Simulation summary

compound & space group & theory & plasma frequency ω_p [eV] & square root of the mean-square Fermi velocity [×10⁵ m/s] & resistivity–mean free path product (ρλ) [×10⁻¹⁶ Ω m²] & lowest plasma frequency ω_p [eV] & maximum plasma frequency [eV] & resistivity–mean free path product along the best axis [×10⁻¹⁶ Ω m²] \\
\hline
Rh5Zn2GaB2 & P4/mbm & DFT (r2SCAN) & 4.16 & 5.75 & 17.2 & 3.17 & 5.64 & 9.29 \\